First-principles data

orthorhombic WNi3P5 (Pmn21) by r2SCAN+rVV10 -> calculated band gap 0.00 eV
Cr3VS8 (P63/mmc) by r²SCAN -> largest atomic moment 1.82 μB, magnetisation 0.00 T